compound & space group & system & functional & remark & result \\
\hline
non-crystalline HfO2 layer over a non-crystalline InGaZn4O7 underlayer & - & In on Hf's site (charge -1; 0.6 Å into the amorphous HfO2 from the interface; nearest its centre are In at 0.0 Å, O at 2.0 Å and O at 2.0 Å) in a stack & PBEsol on HSE06 geometries & atoms' shifts narrowly missed their lab check; one small model of the interface & defect-induced chemical shift of the oxygen 1s binding energy (initial state, one atom, lower-valued of 2 environments at 2.0 Å from the defect centre) -0.26 eV; initial-state O 1s BE shift due to the defect for the atom with the higher of 2 distinct values 2.0 Å from its center -0.15 eV; defect-induced chemical shift of the oxygen 1s binding energy (initial state, one atom, lower-valued of 2 environments at 2.1 Å from the defect centre) -0.37 eV; initial-state O 1s BE shift due to the defect for the atom with the higher of 2 distinct values 2.1 Å from its center -0.30 eV; initial-state O 1s BE with the defect minus that without it, for one atom 2.3 Å from the defect center -0.28 eV; defect-induced chemical shift of the zinc 2p binding energy (initial state, one atom, lower-valued of 2 environments at 3.1 Å from the defect centre) -0.32 eV \\
protonolysis reaction Nb(OH)Cl4(g) + H2O(g) → Nb(OH)2Cl3(g) + HCl(g) & - & - & ωB97M-V//ωB97X-D3(BJ) & this method missed its lab check on activation energies & ΔH‡(298 K) relative to separated reactants on the singlet surface 1.8 kJ/mol \\
substitutional germanium on the hafnium site in a monoclinic HfO2(010) capacitor with two Mo(110) electrodes and 5.6 extra oxygen atoms per square nanometer & - & z = 2.8 Å from the electrode's outer plane, interface 1, 7 O coordination, 9.4×10¹³ cm⁻² & HSE06 & one site in one model; includes another atom's leaving its site; another form of the defect shifts it differently; only its sign was checked against measurements & Δφ_bn (positive if EWF rises) 0.40 eV \\
amorphous Ga-Zn oxide (Ga:Zn = 1:2) & - & O atom (bonded to 2 Ga and 2 Zn at 1.83 to 2.43 Å), defect-free, quenched sample 6 & LAK on r2SCAN geometries & such values missed their lab check; a learned potential made the glass & nuclear quadrupole coupling constant C_Q of ¹⁷O 4.81 MHz \\
(101) face of α-cristobalite (SiO2) bearing 4.9 single silanols (≡Si–OH) per square nanometre & - & reaction O-SiCl3* + H2O2 → O-SiCl2(OOH)* + HCl (co-reactant's ligand exchange; following O-H* + SiCl4 → O-SiCl3* + HCl; the grafted Si is bonded to one O of the surface), cell area 1.63 nm² & transition-state theory on HSE06-D3(BJ)//r2SCAN+rVV10 with a CCSD(T) cluster correction & r2SCAN+rVV10 missed its lab check on barriers & base-10 logarithm of the forward reaction rate constant (s⁻¹) from the adsorbed complex at 300 °C 1.9; base-10 logarithm of the forward reaction rate constant (s⁻¹) from the adsorbed complex at 400 °C 3.1 \\
amorphous In-Zn mixed oxide with a molar In-to-Zn ratio of 1:2 & - & In atom (bonded to 5 O; to 6 O without the defect; 2.36 Å from the defect) at an O vacancy (charge +2; the missing O was bonded to 2 In and 2 Zn; nearest metals In at 2.4 Å, In at 2.4 Å, Zn at 2.5 Å, Zn at 2.5 Å and Zn at 2.8 Å) & HSE06 on r2SCAN geometries & such values missed their lab check, which had only other elements; a learned potential made the glass; includes a lasting rearrangement of the glass & C_Q(¹¹⁵In) -237 MHz \\
amorphous In-Zn mixed oxide with a molar In-to-Zn ratio of 2:1 & - & In atom (bonded to 6 O at 2.12 to 2.52 Å), sample 8, generated by quenching, no defect introduced & LAK on r2SCAN geometries & such values missed their lab check, which had only other elements; a learned potential made the glass; the sign means little, as η is near 1 & C_Q(¹¹⁵In) 105 MHz \\
gaseous PdH(hfac) & - & name: (hexafluoroacetylacetonato)hydridopalladium & G0W0@ωB97X-D3(BJ)//ωB97X-D3(BJ) & not checked against measurements & ionisation energy of occupied level 25, counted from the highest, degenerate levels grouped 25.7 eV; ionisation energy of occupied level 26, counted from the highest, degenerate levels grouped 32.9 eV; ionisation energy of occupied level 27, counted from the highest, degenerate levels grouped 38.3 eV; ionisation energy of occupied level 28, counted from the highest, degenerate levels grouped 41.1 eV \\
amorphous In-Ga-Zn oxide (In:Ga:Zn = 2:1:2) & - & Zn atom (with a share of the trapped electrons; neighbours O at 1.95, 2.00 and 2.24 Å; nearest metal In at 2.56 Å; 4.37 Å from the defect) at interstitial H (charge -1; as a hydroxyl; nearest metals Zn at 2.4 Å, Zn at 2.5 Å, In at 2.7 Å, In at 2.9 Å and In at 3.0 Å) & HSE06 ΔSCF on r2SCAN geometries & not checked against measurements; a learned potential made the glass; it may ionize in a larger cell; metals trap two of the electrons, and in HSE06 such forms are almost never as stable as charge +1; includes a lasting rearrangement of the glass; without the cell's charged background, about 0.2 eV higher per unit of positive charge & Zn 2p core-level binding energy shift relative to the Zn average in the defect-free film -0.11 eV \\
monoclinic zirconia & P21/c & Y_{Zr}–V_{O} pair, charge 0, spin 1/2, on the O site with 3 Zr at a mean 2.09 Å, about C1 symmetry, nucleus: Zr with 6 O at 2.04 to 2.26 Å, with the most spin & PBEsol on HSE06 geometries & - & Voronoi spin population of the atom 0.291 electrons \\
cubic MgZn7Se8 & F-43m & C_{Mg}, chemically ordered alloy, elemental reservoirs (Δμ_i = 0 for all species) & r2SCAN with HSE06 band edges & not checked against measurements & defect formation energy with E_F halfway between the VBM and CBM 7.70 eV; defect charge state q (E_F at midgap) 1 e \\
gaseous BMe3(NHMe2) & - & name: (dimethylamine)trimethylboron & binary-encounter-Bethe (BEB) theory on Hartree-Fock orbitals with an ωB97M-V threshold & not checked against measurements & k_iz (Maxwellian, T_e = 2 eV) 4.6e-16 m³/s; k_iz (Maxwellian, T_e = 3 eV) 3.7e-15 m³/s; k_iz (Maxwellian, T_e = 5 eV) 2.4e-14 m³/s; k_iz (Maxwellian, T_e = 10 eV) 1.3e-13 m³/s \\
β-Si3N4(0001) with 6.0 NH2 and 6.0 NH per nm² & - & etch step (*N)2(*NH)SiF + HF(g) → (*N)2SiF2···*NH2 (HF adding across the Si-N back bond (to *NH); biaxially strained by +2%), 1.56 nm² cell & transition-state theory on HSE06-D3(BJ)//r2SCAN+rVV10 & r2SCAN+rVV10 missed its lab check on barriers; a higher saddle may lie on the way & log10 k (k in s⁻¹, reaction from the adsorbed state, 25 °C) -11.9; log10 k (k in s⁻¹, reaction from the adsorbed state, 250 °C) -1.5; log10 k (k in s⁻¹, reaction from the adsorbed state, 600 °C) 4.1 \\
amorphous Ga-Zn mixed oxide with a molar Ga-to-Zn ratio of 1:1 & - & O atom (neighbours Ga at 1.82 Å (which has 4 O), Ga at 1.94 Å (3 O), Ga at 1.96 Å (5 O); 2.8 Å from the defect) at an O vacancy (charge 0; the missing O was bonded to 3 Ga; nearest metals Ga at 1.5 Å, Ga at 1.7 Å, Ga at 2.7 Å, Zn at 3.1 Å and Zn at 3.2 Å), 1 eV broadening, energies calibrated against the measured ZnO peak & r2SCAN with half a core hole & not checked against measurements; a learned potential made the glass & O K-edge absorption cross section at the 1st of 3 peaks 1.28 Mb; maximum cross-section σ_max of O K-edge absorption peak 2 of 3 0.78 Mb; O K-edge absorption cross section at the 3rd of 3 peaks 0.48 Mb \\
excess oxygen atom in a-Ti35Si22N43 & - & one supercell, lowest-energy site, Si at 1.67 and 1.70 Å and Ti at 2.27 Å, without ZPE & r2SCAN & not checked against measurements; a site's energy may be too low, if the glass itself settled; a cell of the glass isn't fully settled; a most stable site has a host atom moved to another place, and a lower one may have been missed; a learned potential made the glass & solution energy E_sol at the lowest-energy site (per atom, referenced to triplet O2 gas) -5.13 eV \\
β-Ga2O3 (010) surface without adsorbates & - & Cl atom (bonded to Ga of the surface) of reacted SiH2Cl2 (split into SiH2 (on O) and 2 × Cl (on Ga)), 0.73 nm⁻² coverage & r2SCAN on r2SCAN+rVV10 geometries & the surface is metastable, as it has a lower form; other products may be lower & Q_Bader of Cl (ground state) -0.58 e; final-state partial charge on Cl from Bader analysis, including the charge of the core hole 0.12 e; adsorbate's uptake of Bader electrons in response to core ionisation (overstates the charge transfer) 0.29 \\